{"compound": "Pb5Sn3SSe7", "space_group": "Pm", "method": "HISS+SOC", "remark": "doubtful: the k-points may have missed a band edge, or a crossing of bands", "calculated widest gap near the Fermi level [eV]": 0.319, "calculated gap between filled and empty levels [eV]": 0.319}
{"compound": "GaInPAs", "space_group": "No. 17", "system": "Sb_As, 1 of 8 replaced", "method": "PBEsol", "substitution energy [eV]": 0.57}